Computed values

Sr2Ru4Si2AsP [Amm2] (-3% uniaxial strain along [010], other dimensions held) was studied in MACE-MPA-0 (machine-learned potential) (remark: without LO-TO splitting), where its highest optical phonon frequency at Γ equals 363 1/cm.